GaAg₂BS₄ (I4̄, No. 82)
functional: r²SCAN
largest component of the Pockels tensor: 3.39 pm/V
largest product of the cubed refractive index and the Pockels coefficient: 58.0 pm/V
highest n³r normalized by the relative permittivity in the field direction: 6.17 pm/V

KPO₃NH₃ (P2₁/c, No. 14), holes
functional: HSE06 with spin–orbit coupling
remark: The holes are so heavy that they may hop rather than move in bands, which the calculation assumes
Seebeck coefficient at 900 K and a carrier concentration of 1e+18 cm⁻³: 843 uV/K
Seebeck coefficient at 900 K and a carrier concentration of 1e+19 cm⁻³: 645 uV/K
Seebeck coefficient at 900 K and a carrier concentration of 1e+20 cm⁻³: 446 uV/K
Seebeck coefficient at 900 K and a carrier concentration of 1e+21 cm⁻³: 244 uV/K

ScBiBa₂O₆ (Fm3̄m, No. 225)
functional: r²SCAN
highest longitudinal-optic (LO) polar mode frequency: 672 cm⁻¹

Tl₆TeO₁₂ (R3̄, No. 148)
functional: r²SCAN
remark: without LO-TO splitting
highest Γ-point phonon frequency: 694 cm⁻¹

L10 CuNi
functional: r²SCAN
average vibrational frequency of the nickel atoms: 193 cm⁻¹
average vibrational frequency of the copper atoms: 193 cm⁻¹

IrPdCaO₆ (P3̄1c, No. 163)
functional: r²SCAN
mean onsite force constant of the calcium atoms: 100 N/m
mean onsite force constant of the palladium atoms: 575 N/m
mean onsite force constant of the iridium atoms: 707 N/m
mean onsite force constant of the oxygen atoms: 225 N/m

M-Nb₂O₅
functional: r²SCAN
remark: has imaginary modes
ε_inf: 4.80
n: 2.19
birefringence δ: 0.120
optical reflectivity at photon energies below E_g: 0.139
electronic polarizability volume: 13.3 Å³ per formula unit
highest longitudinal-optic (LO) polar mode frequency: 1015 cm⁻¹
experiment: Nb2O5 (B, C2/c): refractive index = 2.64 (at 632.8 nm)

Zn2SiTe4 (I-42m), electrons
functional: HSE06 with spin–orbit coupling
Seebeck coefficient at 900 K and a carrier concentration of 1e+18 cm⁻³: -599 uV/K
Seebeck coefficient at 900 K and a carrier concentration of 1e+19 cm⁻³: -403 uV/K
Seebeck coefficient at 900 K and a carrier concentration of 1e+20 cm⁻³: -223 uV/K
Seebeck coefficient at 900 K and a carrier concentration of 1e+21 cm⁻³: -109 uV/K

Pb3Zr2TiO9 (Cm)
functional: r²SCAN
remark: signs depend on the cell's orientation
piezoelectric polarisation per unit strain, e11: -6.50 C/m²
piezoelectric polarisation per unit strain, e12: -1.97 C/m²
piezoelectric polarisation per unit strain, e13: 3.59 C/m²
piezoelectric polarisation per unit strain, e15: 3.05 C/m²
piezoelectric polarisation per unit strain, e24: 2.91 C/m²
piezoelectric polarisation per unit strain, e26: -3.23 C/m²

PtMnGeO₆ (P3̄1c, No. 163), at 600 kelvin
functional: r²SCAN+U
ω at 50% κ_ph accumulation: 94 cm⁻¹
ω at 90% κ_ph accumulation: 265 cm⁻¹

Sb2OSe2 (C2/m), electrons
functional: r²SCAN with spin–orbit coupling
remark: The undoped crystal's own electrons and holes change the coefficient by 10 μV/K or more up to 10¹⁸ per cm³ at 900 K, and the second set's often at heavier doping and lower temperature too. Those values hang on the gap, and on giving electrons and holes the same relaxation time. r2SCAN usually makes a gap too narrow. HSE06 gives these bands a gap of 1.35 eV
(S²σ/τ)_max at T = 300 K: 17 ×10¹⁰ W/(m K² s)
(S²σ/τ)_max at T = 600 K: 31 ×10¹⁰ W/(m K² s)
(S²σ/τ)_max at T = 900 K: 42 ×10¹⁰ W/(m K² s)

AgCsCl₃ (I4/mmm, No. 139)
functional: HSE06 with spin–orbit coupling
intrinsic Seebeck coefficient at 300 K: -5 uV/K
intrinsic Seebeck coefficient at 600 K: -10 uV/K
intrinsic Seebeck coefficient at 900 K: -11 uV/K